amorphous SiO2 bearing 4.1 OH groups per square nanometer, surface O atom (bonded to Si, and to Si of the adsorbate; 0.3 Å below the adsorbate-free surface's top heavy atom; one of 2 alike) beside the adsorbed product of the step O-H* + O-SiCl3* → (O)2SiCl2* + HCl (earlier: SiCl4 binds at O-H and loses Cl as HCl), adsorbate coverage of 0.69 per nm² / HSE06 ΔSCF on r2SCAN+rVV10 geometries (remark: its lab check passed, but had no case like this; one small patch, and a learned potential made the glass; the surface is metastable, as it has a lower form; the product may have lower forms) / O 1s binding energy (referenced to the vacuum level of the adsorbate-free surface, calibrated to one measured line): 538.54 eV / O 1s BE shift from the substrate signal: 0.37 eV
HfO2(-111) (monoclinic, hydroxylated, 2.3 terminal OH nm⁻² + 2.3 bridging OH nm⁻²), surface O atom (bonded to 3 Hf, and to Sn of the adsorbate; 1.1 Å below the adsorbate-free surface's top heavy atom) beside reacted Sn(NMe2)4 (turned into C8H25N4Sn (with H from the slab, on Hf and O)), adsorbate coverage of 0.76 per nm² / HSE06 ΔSCF on r2SCAN+rVV10 geometries (remark: its lab check passed, but had no case like this; other products may be lower) / O 1s binding energy (referenced to the vacuum level of the adsorbate-free surface, calibrated to one measured line): 535.28 eV / O 1s BE shift from the substrate signal: 0.09 eV
clean α-Al2O3(1-102), surface O atom (bonded to 4 Al; 0.9 Å below the surface's top heavy atom; one of 10 alike) / HSE06 ΔSCF on r2SCAN+rVV10 geometries / O 1s photoelectron peak position on a vacuum-referenced binding-energy scale calibrated with one experimental line: 536.27 eV / O 1s BE shift from the substrate signal: 0.37 eV